Rb3AmO4 (rubidium americium oxide) (P2/c)
functional: r2SCAN meta-GGA
formation energy: -2.05 eV per atom

PtTe (P42/mmc)
functional: r²SCAN+rVV10
formation energy: -0.25 eV per atom

intermetallic DyTl3 (Pm-3m)
functional: r2SCAN meta-GGA
formation energy: -0.30 eV per atom
experiment: formation enthalpy -32.6 kcal/mol, or -0.3534 eV/atom (AuCu3 type, 298 K, DTA)

C24H24CuN6O8S2 (P-1)
functional: r²SCAN+rVV10
formation energy: -0.24 eV per atom